At the PBE level, a (010) slab of Al3As2Sb [Imm2] (12.5 Å film) shows a surface energy per unit area of 0.7 J m-2. According to r²SCAN, a (11-20) slab of Sn3C2Ge [P3m1] (5.7 Å film) has a near-Fermi-level density of states (DOS, window half-width ≈ 0.2 eV) of 0.296 states/eV per atom. According to PBEsol, VCr3 [Fm-3m] has a ρ of 7.476 g/cm3, a mean nearest-neighbor separation of 2.462 angstrom, an a-axis lattice constant of 5.686 angstrom, an average distance from V to its 8 nearest neighbors of 2.462 angstrom and an average distance from Cr to its 8 nearest neighbors of 2.462 angstrom. At the PBEsol level, Zn2SiGeN4 [Pc] shows an average distance from Si to its 4 nearest neighbors of 1.761 angstrom. According to PBE+D3, a (10-10) slab of CaMgS2 [R-3m] (5.6 Å film) has a calculated E_gap of 2.1 eV. At the revPBE level, Li3Al2GaO6 [C2/m] shows a bulk modulus of 128 GPa. At the revPBE level, a (110) slab of chalcopyrite AgGaS2 [I-42d] (8.0 Å film) shows an EA of 4.0 eV. At the r²SCAN level, Ni incorporated on the B sublattice in LiBSiO4 [I-4] (1 in 5) shows an a-axis lattice constant of 4.421 angstrom, a unit-cell edge length c of 7.066 angstrom, a ⟨dNN⟩ (dopant site, 4-fold coordination) of 1.809 angstrom and a ΔV_atom/V_atom of 4.891 %. According to HSE06, substitutional Sb in a sheet of P (under +0.8% of biaxial strain in its plane, 6.25% Sb) (remark: doubtful) has an EA of 3.7 eV. At the HSEsol level, a (11-20) slab of CdZn3O4 [P3m1] (6.6 Å film) shows a VBM depth below vacuum of 7.1 eV. At the PBE level, a sheet of NbWS4 [Cm] (1 layer) shows a WF of 5.9 eV. At the PBEsol level, Sn substituting for Sb in marcasite-type RuSb2 [Pnnm] (1 in 16) shows a ΔE_sub of 0.5 eV. At the PBE level, a neutral S monovacancy in Zr2N2S [P63/mmc] (40-atom cell, from the pure elements) (remark: doubtful: it includes the strain energy of another functional's geometry) shows a formation energy E_f of 3.6 eV. According to TPSS, Al incorporated on the Ir sublattice in rutile IrO2 (1 in 8) has a near-Fermi-level density of states (DOS, window half-width ≈ 0.4 eV) of 0.451 states/eV per atom. According to rSCAN, a (11-20) slab of CdSnAs2 [R-3m] (4.0 Å film) (remark: doubtful: it includes the strain energy of another functional's geometry) has a surface energy per unit area of 0.3 J m-2. At the vdW-DF-cx level, P incorporated on the C sublattice (site 4 of 4) in TiSi3C4 [P3m1] (1 in 16) (remark: doubtful: it includes the strain energy of another functional's geometry) shows a ΔE_sub of 0.7 eV. At the PBEsol level, GeHfSiN4 [P21/m] shows a CBM effective mass of 0.61 m₀. At the PET-OMat-S (machine-learned potential) level, TaVP2 [Imm2] (remark: without LO-TO splitting) shows a top zone-centre optical mode of 384 1/cm. At the PBE level, In2GaAs2Sb [P3m1] shows a near-Fermi-level density of states (DOS, window half-width ≈ 0.4 eV) of 0.094 states/eV per atom. At the PBEsol level, the (110) surface of RhPd [P4/mmm] (11.5 Å film) shows a mean nearest-neighbor separation of 2.660 angstrom, an extent of the slab's atomic coordinates along the surface normal of 9.623 angstrom and a shortest interatomic contact of 2.618 angstrom. At the HSEsol level, a (100) slab of t-HfO2 (9.0 Å film) shows an EA of 1.6 eV. Measurements on HfO2 (phase not stated) find an electron affinity of 2.7 eV. According to HSE06, As incorporated on the Te sublattice in Pb2STe [R-3m] (14.3% As) has a calculated widest band gap in the vicinity of the Fermi level of 0.700 eV, a calculated energy of the lowest unoccupied state relative to the highest occupied state of 0.000 eV and a largest local spin magnetic moment μ_spin of 0.066 Bohr magnetons. According to PBE+D3(BJ), I incorporated on the S sublattice (site 2 of 6) in Sn2S3Se [P3m1] (5.56% I) (remark: doubtful) has a total spin magnetic moment of the cell of 0.317 Bohr magnetons and a largest local spin magnetic moment μ_spin of 0.025 Bohr magnetons. At the PBE level, a (11-20) slab of GaAlNAs [P3m1] (5.3 Å film) shows a mean nearest-neighbor separation of 2.034 angstrom, an extent of the slab's atomic coordinates along the surface normal of 4.597 angstrom and a shortest interatomic contact of 1.838 angstrom.